Simulation summary

Q: What does HSE06 give for TaTi<sub>6</sub> (space group I4/mmm)?
A: The formation enthalpy is 0.17 eV per atom.

Q: What does HSE06 give for RbKMgSnTe<sub>4</sub> (space group P422)?
A: The formation enthalpy is -0.86 eV per atom.

Task: estimate the SevenNet-0 (machine-learned potential) result for MnFe<sub>2</sub>Al (space group F-43m) (remark: not the ground state).
Answer: formation enthalpy -0.17 eV per atom

Q: What does r2SCAN give for Fe<sub>6</sub>Ga<sub>2</sub>N (space group P4/mmm) (remark: doubtful)?
A: The formation enthalpy is -0.10 eV per atom.

Q: What does r2SCAN give for ordered CdSiP<sub>0.5</sub>As<sub>1.5</sub> (space group P1) (P1 configuration, 58% heteroatomic pairs)?
A: The formation enthalpy is -0.11 eV per atom.

Task: estimate the r2SCAN result for CoCu<sub>3</sub> (space group Cmmm).
Answer: formation enthalpy 0.12 eV per atom

Task: estimate the vdW-DF2 result for LaCuCdAs<sub>2</sub> (space group P3m1).
Answer: formation enthalpy -0.66 eV per atom

Q: What does HSE06 give for LiHgPS<sub>4</sub> (space group I-4)?
A: The formation enthalpy is -0.56 eV per atom.

Task: estimate the PET-OMAD-S (machine-learned potential) result for Ir<sub>2</sub>CuAl<sub>4</sub> (space group R-3m).
Answer: formation enthalpy -0.66 eV per atom

Task: estimate the r2SCAN result for Pb<sub>4</sub>BiSbBr<sub>2</sub> (space group P2/m).
Answer: formation enthalpy -0.47 eV per atom

Q: What does MACE-MPA-0 (machine-learned potential) give for BaAuZn<sub>2</sub>Pb (space group I4mm)?
A: The formation enthalpy is -0.37 eV per atom.

Q: What does SCAN+rVV10 give for LuIn2 (space group P6/mmm)?
A: The formation enthalpy is -0.49 eV per atom.

Q: What does BEEF-vdW give for VO2 (space group I41/amd)?
A: The formation enthalpy is -2.34 eV per atom.
In experiments on V2O4 (P21/c), the formation enthalpy is -342 kcal/mol (298 K).

Q: What does LDA give for CaCu2Sn2 (space group Cmcm) (remark: doubtful: it includes the strain energy of another functional's geometry)?
A: The formation enthalpy is -0.32 eV per atom.

Q: What does vdW-DF-cx give for ZrRh<sub>4</sub>Ga<sub>3</sub> (space group R-3m) (remark: doubtful: it includes the strain energy of another functional's geometry)?
A: The formation enthalpy is -0.76 eV per atom.

Task: estimate the rMS-RPBEl result for ordered Ag<sub>4</sub>Al<sub>1.5</sub>Ga<sub>1.5</sub> (space group Pm) (Pm configuration, 29% heteroatomic pairs) (remark: doubtful: it includes the strain energy of another functional's geometry).
Answer: formation enthalpy -0.06 eV per atom

Q: What does SevenNet-l3i5 (machine-learned potential) give for V<sub>6</sub>NiGe (space group Pm-3)?
A: The formation enthalpy is -0.24 eV per atom.

Q: What does LDA give for ordered GaTe<sub>0.625</sub>Se<sub>0.375</sub> (space group Pm) (Pm configuration, 19% heteroatomic pairs) (remark: doubtful: it includes the strain energy of another functional's geometry)?
A: The formation enthalpy is -0.37 eV per atom.

Q: What does HSE06 give for Ba<sub>2</sub>Y<sub>2</sub>Sn<sub>2</sub>O (space group I4/mmm) (remark: doubtful: it includes the strain energy of another functional's geometry)?
A: The formation enthalpy is -1.52 eV per atom.

Q: What does PBEsol+D3(BJ) give for C<sub>6</sub>H<sub>22</sub>F<sub>4</sub>N<sub>2</sub>Sn (space group P-1) (remark: doubtful: it includes the strain energy of another functional's geometry)?
A: The formation enthalpy is -0.59 eV per atom.

Task: estimate the r2SCAN result for YAgAl (space group P-62m).
Answer: formation enthalpy -0.46 eV per atom

Task: estimate the r2SCAN+SOC result for Hf<sub>2</sub>TaGe<sub>6</sub> (space group C222) (remark: doubtful: it includes the strain energy of another functional's geometry).
Answer: formation enthalpy -0.35 eV per atom

Q: What does r2SCAN+rVV10 give for Hf<sub>2</sub>CrPt (space group P4/mmm) (remark: doubtful: it includes the strain energy of another functional's geometry)?
A: The formation enthalpy is -0.53 eV per atom.

Task: estimate the HSE06 result for PtPdNi<sub>6</sub>Si<sub>4</sub> (space group Pm) (remark: doubtful: it includes the strain energy of another functional's geometry).
Answer: formation enthalpy -0.62 eV per atom